Y$_{2}$ZrO$_{5}$ in Cmc2$_{1}$ was studied in DFT (r2SCAN), where its calculated bandgap equals 5.12 eV.